DFT results

r²SCAN+rVV10 run on AgInSe4Si (I-4), T = 600 K finished: phonon frequency below which 50% of the heat is carried = 25 cm^-1, phonon frequency below which 90% of the heat is carried = 52 cm^-1
r²SCAN+U run on cobalt vanadium oxide (CoV3O8) (P1) finished: high-frequency edge of the phonon DOS = 1026 cm^-1, frequency of the uppermost LO branch as q → 0 = 1019 cm^-1, average phonon frequency ⟨ω⟩ = 396 cm^-1, Debye temperature from the mean lattice vibrational frequency = 759 K, maximum phonon gap = 32 cm^-1, E_ZPE = 73.6 meV atom⁻¹
r²SCAN+U run on AsFeO4 (P-1) finished: high-frequency edge of the phonon DOS = 965 cm^-1, frequency of the uppermost LO branch as q → 0 = 965 cm^-1, average phonon frequency ⟨ω⟩ = 410 cm^-1, Debye temperature from the mean lattice vibrational frequency = 786 K, maximum phonon gap = 124 cm^-1, E_ZPE = 76.2 meV atom⁻¹
r²SCAN with spin–orbit coupling run on Ca2GeS4 (Pnma), p-type conduction finished: S (900 K, doping 1e+18 cm⁻³) = 774 μV/K, S (900 K, doping 1e+19 cm⁻³) = 575 μV/K, S (900 K, doping 1e+20 cm⁻³) = 377 μV/K, S (900 K, doping 1e+21 cm⁻³) = 181 μV/K
r²SCAN with spin–orbit coupling run on titanium tin fluoride (TiSnF6) (C2/c), electron carriers (remark: The electrons are so heavy that they may hop rather than move in bands, which the calculation assumes) finished: S (300 K, doping 1e+18 cm⁻³) = -782 μV/K, S (300 K, doping 1e+19 cm⁻³) = -584 μV/K, S (300 K, doping 1e+20 cm⁻³) = -386 μV/K, S (300 K, doping 1e+21 cm⁻³) = -193 μV/K
r²SCAN+rVV10 run on KInBr3 (P-3) finished: square root of the per-axis mean-square displacement (MSD) of K at 0 K = 0.074 Å, square root of the per-axis mean-square displacement (MSD) of In at 0 K = 0.047 Å, square root of the per-axis mean-square displacement (MSD) of Br at 0 K = 0.057 Å
r²SCAN run on Al3As2CuSe2 (P-4m2) finished: largest longitudinal piezoelectric stress constant = 0.01 C m⁻², highest longitudinal piezoelectric charge constant d = 0.1 pC/N, maximum piezoelectric strain constant in shear = 0.2 pC/N, magnitude of d_h = 0.0 pC/N, highest longitudinal piezoelectric coefficient g = 1.1 mV m/N, max. thickness-mode k² = 0.0 %
r²SCAN+rVV10 and r²SCAN run on Mg2HgTe3 (Cc) finished: elastic constant C46 = -5.2 GPa
r²SCAN with spin–orbit coupling run on lanthanum yttrium nitride (La4YN5) (I4), p-type conduction (remark: The undoped crystal's own electrons and holes change the coefficient by 10 μV/K or more up to 10¹⁹ per cm³ at 600 K and up to 10²⁰ at 900 K, and the second set's often at heavier doping and lower temperature too. Those values, of which some even have their sign reversed, hang on the gap, and on giving electrons and holes the same relaxation time. r2SCAN usually makes a gap too narrow. HSE06 gives these bands a gap of 0.92 eV) finished: S (300 K, doping 1e+18 cm⁻³) = 610 μV/K, S (300 K, doping 1e+19 cm⁻³) = 415 μV/K, S (300 K, doping 1e+20 cm⁻³) = 231 μV/K, S (300 K, doping 1e+21 cm⁻³) = 78 μV/K
r²SCAN run on ClNbO8Pb2Se2 (P21) finished: total (electronic + ionic) dielectric constant = 23.1
r²SCAN+rVV10 run on cadmium zinc selenide (Cd2ZnSe3) (Imm2) finished: rms displacement u_rms of Cd along [100] at T = 298 K = 0.140 Å, Cd rms displacement from equilibrium along b, ⟨u_b²⟩^(1/2), at 298 K = 0.139 Å, rms thermal displacement of Cd atoms parallel to c at 298 K = 0.138 Å, rms displacement u_rms of Zn along [100] at T = 298 K = 0.130 Å, Zn rms displacement from equilibrium along b, ⟨u_b²⟩^(1/2), at 298 K = 0.125 Å, rms thermal displacement of Zn atoms parallel to c at 298 K = 0.127 Å
r²SCAN run on clinopyroxene MgGeO3 (C2/c), at 300 K finished: phononic part of the thermal conductivity for heat flow along the crystallographic a axis = 11 W m-1 K-1, κ_L along b = 9.8 W m-1 K-1, c-axis lattice thermal conductivity = 17 W m-1 K-1
r²SCAN run on inverse spinel Mg2SnO4 (Imma), at 600 K finished: phonon frequency below which 50% of the heat is carried = 79 cm^-1, phonon frequency below which 90% of the heat is carried = 250 cm^-1
r²SCAN run on hafnium zirconium oxide (HfZrO4) (P-4m2) finished: temperature coefficient of the valence band edge at 300 K (fixed lattice) = 0.40 meV/K, shift of the valence band top due to zero-point vibrations in a fixed cell = 254 meV, fixed-lattice ΔE_VBM(300 K) = 319 meV
r²SCAN+U run on NiPdF6 (R-3), at 300 K finished: phonon frequency below which 50% of the heat is carried = 71 cm^-1, phonon frequency below which 90% of the heat is carried = 142 cm^-1
HSE06 with spin–orbit coupling run on tetragonal Ag2CdI4 (I-42m), p-type conduction finished: S (300 K, doping 1e+18 cm⁻³) = 501 μV/K, S (300 K, doping 1e+19 cm⁻³) = 311 μV/K, S (300 K, doping 1e+20 cm⁻³) = 153 μV/K, S (300 K, doping 1e+21 cm⁻³) = 46 μV/K
r²SCAN+U and HSE06 run on ZnCoF6 (R-3) finished: optical permittivity ε_opt = 3.07, lattice contribution to the static dielectric constant = 3.42, refractive index = 1.75, optical anisotropy Δn = 0.032, reflectivity below the band gap = 0.075, electronic polarizability α_e = 8.76 Å³ per formula unit
r²SCAN+rVV10 run on BrLuO (P4/nmm), T = 600 K finished: phonon frequency below which 50% of the heat is carried = 86 cm^-1, phonon frequency below which 90% of the heat is carried = 488 cm^-1
r²SCAN run on cobalt aluminum silicide (Co6Al5Si) (Cmmm) finished: square root of the per-axis mean-square displacement (MSD) of Co at 0 K = 0.037 Å, square root of the per-axis mean-square displacement (MSD) of Al at 0 K = 0.045 Å, square root of the per-axis mean-square displacement (MSD) of Si at 0 K = 0.046 Å
r²SCAN run on BaUO2(PO4)F (P21/c), at 300 K finished: phononic part of the thermal conductivity for heat flow along the crystallographic a axis = 1.0 W m-1 K-1, κ_L along b = 1.0 W m-1 K-1, c-axis lattice thermal conductivity = 0.62 W m-1 K-1
r²SCAN run on B2CaHfO6 (R-3) finished: d_NN(B–O) = 1.38 Å, d_NN(Hf–O) = 2.08 Å, d_NN(Ca–O) = 2.40 Å
r²SCAN with spin–orbit coupling run on TlCuPS3 (P21/c), holes (remark: The holes are so heavy that they may hop rather than move in bands, which the calculation assumes) finished: S (900 K, doping 1e+18 cm⁻³) = 815 μV/K, S (900 K, doping 1e+19 cm⁻³) = 617 μV/K, S (900 K, doping 1e+20 cm⁻³) = 418 μV/K, S (900 K, doping 1e+21 cm⁻³) = 222 μV/K
r²SCAN run on barium rhodium oxide (Ba3RhO6) (C2/m) (remark: has imaginary modes; without LO-TO splitting) finished: highest-frequency Γ mode without LO–TO splitting = 675 cm^-1
r²SCAN+rVV10 run on BiOPSr4 (I4mm) finished: square root of the per-axis mean-square displacement (MSD) of Sr at 0 K = 0.047 Å, square root of the per-axis mean-square displacement (MSD) of Bi at 0 K = 0.036 Å, square root of the per-axis mean-square displacement (MSD) of P at 0 K = 0.058 Å, square root of the per-axis mean-square displacement (MSD) of O at 0 K = 0.060 Å
PBEsol with spin–orbit coupling run on Ba2Ga7Sn (P-4m2) finished: electrical resistivity at 300 K = 19.0 μΩ cm
HSE06 with spin–orbit coupling run on monoclinic RbH2PO4 (P21/m), holes (remark: The holes are so heavy that they may hop rather than move in bands, which the calculation assumes) finished: largest ratio of power factor to scattering time at 300 K = 8.3 ×10¹⁰ W/(m K² s), largest ratio of power factor to scattering time at 600 K = 13 ×10¹⁰ W/(m K² s), largest ratio of power factor to scattering time at 900 K = 14 ×10¹⁰ W/(m K² s)
r²SCAN run on magnesium aluminum sulfide (MgAl2S4) (Pnma) finished: pressure derivative of the highest mode frequency = 6.3 cm-1/GPa, Grueneisen coefficient of the highest-lying vibrational mode = 0.87, smallest Gruneisen parameter of phonon modes at 50 cm-1 and above = 0.2, elastic bulk modulus = 70 GPa
HSE06 with spin–orbit coupling run on silver bismuth cadmium oxide (Ag3BiCd2O6) (C2/m), p-type conduction finished: largest ratio of power factor to scattering time at 300 K = 36 ×10¹⁰ W/(m K² s), largest ratio of power factor to scattering time at 600 K = 64 ×10¹⁰ W/(m K² s), largest ratio of power factor to scattering time at 900 K = 79 ×10¹⁰ W/(m K² s)
r²SCAN+rVV10 run on P2S7Zr (Fddd), T = 300 K finished: phonon frequency below which 50% of the heat is carried = 33 cm^-1, phonon frequency below which 90% of the heat is carried = 97 cm^-1
HSE06 with spin–orbit coupling run on ruarsite (AsRuS) (P21/c) finished: S (undoped, highest-σ direction, 900 K) = -124 μV/K, thermoelectric power of the undoped crystal along its second-best conducting axis at 900 K = 250 μV/K, thermoelectric power of the undoped crystal along its least conducting principal axis at 900 K = 701 μV/K
r²SCAN run on Nd-Cu-Al compound NdCuAl3 (I4mm) finished: resistivity ρ_a at T = 300 K = 10 μΩ cm, electrical resistivity along the c axis at 300 K = 17 μΩ cm
r²SCAN run on PRhS (Pca21) (remark: signs depend on the cell's orientation) finished: d33 coefficient for second-harmonic generation = 26.4 pm/V, d31 coefficient for second-harmonic generation = -19.3 pm/V, d32 coefficient for second-harmonic generation = -10.3 pm/V